First-principles data

* α-alumina [R-3c, rhombohedral], Hf_Al–V_Al, energetically preferred configuration in each charge state: HSE06 hybrid DFT (remark: the supercell may bias an open shell's anisotropy; not checked against measurements) defect level E(-1/-2) − Ev, hydrostatic strain with ΔV/V₀ = -1.5% 1.618 eV, defect level E(-1/-2) − Ev, hydrostatic strain with ΔV/V₀ = +1.5% 1.582 eV, ε(-1/-2) − E_VBM at -2% biaxial (001) strain 1.576 eV, ε(-1/-2) − E_VBM at +2% biaxial (001) strain 1.424 eV, ε(-1/-2) − E_VBM for the lowest-energy orientation under [100] uniaxial stress at -1% strain 1.606 eV, ε(-1/-2) − E_VBM for the lowest-energy orientation under [100] uniaxial stress at +1% strain 1.569 eV
* aluminum nitride, Sc_Al–Ti_Al, energetically preferred configuration in each charge state: HSE06 hybrid DFT (remark: not checked against measurements) defect level E(+1/0) − Ev, hydrostatic strain with ΔV/V₀ = -1.5% 3.565 eV, defect level E(+1/0) − Ev, hydrostatic strain with ΔV/V₀ = +1.5% 3.491 eV, ε(+1/0) − E_VBM at -2% biaxial (001) strain 3.842 eV, ε(+1/0) − E_VBM at +2% biaxial (001) strain 3.207 eV, ε(+1/0) − E_VBM for the lowest-energy orientation under [100] uniaxial stress at -1% strain 3.586 eV, ε(+1/0) − E_VBM for the lowest-energy orientation under [100] uniaxial stress at +1% strain 3.458 eV
* 3C-silicon carbide, Ag_Si, energetically preferred configuration in each charge state: HSE06 hybrid DFT (remark: the spin is unsure; not checked against measurements) defect level E(0/-1) − Ev, hydrostatic strain with ΔV/V₀ = -1.5% 1.627 eV, defect level E(0/-1) − Ev, hydrostatic strain with ΔV/V₀ = +1.5% 1.604 eV, Ev-referenced 0/-1 charge-state transition energy at -2% biaxial strain in the (001) plane, most favourable orientation 1.429 eV, Ev-referenced 0/-1 charge-state transition energy at +2% biaxial strain in the (001) plane, most favourable orientation 1.376 eV, ε(0/-1) − E_VBM for the lowest-energy orientation under [110] uniaxial stress at -1% strain 1.524 eV, ε(0/-1) − E_VBM for the lowest-energy orientation under [110] uniaxial stress at +1% strain 1.517 eV
* bixbyite indium oxide, N_O–Ti_In, energetically preferred configuration in each charge state: HSE06 hybrid DFT (remark: not checked against measurements) defect level E(+2/0) − Ev, hydrostatic strain with ΔV/V₀ = -1.5% 1.751 eV, defect level E(+2/0) − Ev, hydrostatic strain with ΔV/V₀ = +1.5% 1.813 eV, Ev-referenced +2/0 charge-state transition energy at -2% biaxial strain in the (001) plane, most favourable orientation 1.755 eV, Ev-referenced +2/0 charge-state transition energy at +2% biaxial strain in the (001) plane, most favourable orientation 1.828 eV, ε(+2/0) − E_VBM for the lowest-energy orientation under [110] uniaxial stress at -1% strain 1.786 eV, ε(+2/0) − E_VBM for the lowest-energy orientation under [110] uniaxial stress at +1% strain 1.797 eV